Simulation summary

At the HSE level, Ba4SrO5 [I4/m] shows a computed Eg (direct) of 3.49 eV.

At the r2SCAN+rVV10 level, Cu2ZnSiTe2Se2 [C2] shows a calculated density of 5.62 g/cm3, a ΔE vs. competing phases of 35 meV/atom and an E_coh per atom of 3.47 eV per atom.